Q: What does r²SCAN+rVV10 give for tetragonal Bi4AlBa4 (space group #137)?
A: The Drude plasma energy ħΩ_p is 1.73 eV, the √⟨v_F²⟩ is 2.84 ×10⁵ m/s, the product of resistivity and mean free path is 48.1 ×10⁻¹⁶ Ω m², the plasma frequency along the direction where it is lowest is 1.66 eV, the maximum Drude plasma frequency is 1.77 eV and the resistivity scaling figure of merit ρλ for the best axis is 46.2 ×10⁻¹⁶ Ω m².

Task: estimate the r2SCAN result for orthorhombic YLa14Ba (space group #38).
Answer: Drude plasma energy ħΩ_p 2.30 eV, √⟨v_F²⟩ 2.77 ×10⁵ m/s, product of resistivity and mean free path 28.4 ×10⁻¹⁶ Ω m², plasma frequency along the direction where it is lowest 1.91 eV, maximum Drude plasma frequency 2.48 eV and resistivity scaling figure of merit ρλ for the best axis 24.1 ×10⁻¹⁶ Ω m²

Task: estimate the r2SCAN result for Hf3C2S (space group P63/mmc).
Answer: Drude plasma energy ħΩ_p 3.26 eV, √⟨v_F²⟩ 6.01 ×10⁵ m/s, product of resistivity and mean free path 30.1 ×10⁻¹⁶ Ω m², plasma frequency along the direction where it is lowest 2.80 eV, maximum Drude plasma frequency 3.46 eV and resistivity scaling figure of merit ρλ for the best axis 26.0 ×10⁻¹⁶ Ω m²

Q: What does r2SCAN give for rhombohedral Sn2AuAs (space group #166)?
A: The Drude plasma energy ħΩ_p is 7.19 eV, the √⟨v_F²⟩ is 12.7 ×10⁵ m/s, the product of resistivity and mean free path is 12.6 ×10⁻¹⁶ Ω m², the plasma frequency along the direction where it is lowest is 7.08 eV, the maximum Drude plasma frequency is 7.40 eV and the resistivity scaling figure of merit ρλ for the best axis is 12.1 ×10⁻¹⁶ Ω m².

Q: What does r2SCAN give for monoclinic Zn3Rh2La2 (space group #12)?
A: The Drude plasma energy ħΩ_p is 3.35 eV, the √⟨v_F²⟩ is 4.24 ×10⁵ m/s, the product of resistivity and mean free path is 19.7 ×10⁻¹⁶ Ω m², the plasma frequency along the direction where it is lowest is 2.79 eV, the maximum Drude plasma frequency is 3.96 eV and the resistivity scaling figure of merit ρλ for the best axis is 14.8 ×10⁻¹⁶ Ω m².

Task: estimate the r2SCAN result for orthorhombic SnTi3Hf2 (space group #69).
Answer: Drude plasma energy ħΩ_p 1.84 eV, √⟨v_F²⟩ 2.05 ×10⁵ m/s, product of resistivity and mean free path 32.7 ×10⁻¹⁶ Ω m², plasma frequency along the direction where it is lowest 1.57 eV, maximum Drude plasma frequency 2.08 eV and resistivity scaling figure of merit ρλ for the best axis 28.4 ×10⁻¹⁶ Ω m²

Task: estimate the r2SCAN result for hexagonal GaZr5Si3 (space group #193).
Answer: Drude plasma energy ħΩ_p 2.86 eV, √⟨v_F²⟩ 3.08 ×10⁵ m/s, product of resistivity and mean free path 20.7 ×10⁻¹⁶ Ω m², plasma frequency along the direction where it is lowest 2.11 eV, maximum Drude plasma frequency 3.96 eV and resistivity scaling figure of merit ρλ for the best axis 11.8 ×10⁻¹⁶ Ω m²

Task: estimate the r2SCAN result for triclinic La2CP (space group #1).
Answer: Drude plasma energy ħΩ_p 1.07 eV, √⟨v_F²⟩ 1.68 ×10⁵ m/s, product of resistivity and mean free path 75.5 ×10⁻¹⁶ Ω m², plasma frequency along the direction where it is lowest 0.74 eV, maximum Drude plasma frequency 1.34 eV and resistivity scaling figure of merit ρλ for the best axis 51.2 ×10⁻¹⁶ Ω m²